DFT results

According to r2SCAN ΔSCF on HSE06 geometries, a Si atom (bonded to 1 H at 1.70 Å and 4 Si at 2.32 to 2.46 Å; bonded to the added H; 7.9 Å into the Si from the interface) at interstitial H (charge -1; 9.0 Å into the Si from the interface) in a stack of SiO₂/Si(001) stack compressed biaxially by 1.5% (remark: atoms' shifts narrowly missed their lab check; one small model of the interface; the frozen core made Si's shifts 12% too large in test molecules) has a Si 2p core-level shift relative to the mean binding energy inside defect-free Si of -0.46 eV.